DFT results

crystal	space group	system	method	remark	result
cubic perovskite YAlO3	Pm-3m	-	r²SCAN	-	hole effective mass mh* harmonically averaged over directions 0.750 m_e
alpha-Cs3Sb2Cl9	P321, trigonal	at 8 GPa	revPBE+D3(BJ)	-	hole effective mass mh* harmonically averaged over directions 0.754 m_e
Ge3Si3N8	Pm, monoclinic	-2.25% uniaxial strain along [010]	LDA	doubtful	hole effective mass mh* harmonically averaged over directions 4.342 m_e
thallium tantalum selenide Tl3TaSe4	I-43m, cubic	on the lattice of Tl3VSe4	revTPSS	-	hole effective mass mh* harmonically averaged over directions 0.704 m_e
hafnium oxide HfO2	-	nanosheet	PBE	-	hole effective mass mh* harmonically averaged over directions 1.649 m_e; average in-plane Young's modulus of the sheet 157.3 N/m
ZrSSe	-	sheet, -1.5% biaxial strain in its plane	optB88-vdW	-	hole effective mass mh* harmonically averaged over directions 0.200 m_e; strain energy per atom 5.190 meV atom⁻¹; mean normal membrane stress (tension positive) -1.431 N/m
zirconium titanium oxide ZrTiO4	Pmma, orthorhombic	-	r²SCAN	-	hole effective mass mh* harmonically averaged over directions 1.801 m_e
rubidium lutetium titanium oxide RbLuTi2O6	Amm2, orthorhombic	-	r²SCAN	-	hole effective mass mh* harmonically averaged over directions 1.508 m_e